Task: estimate the DFT-r2SCAN result for H-type lanthanum disilicate.
Answer: O 2p orbital occupancy per atom 5.0 and DOS-weighted average of E − E$_{VBM}$ over occupied O 2p states -2.16 eV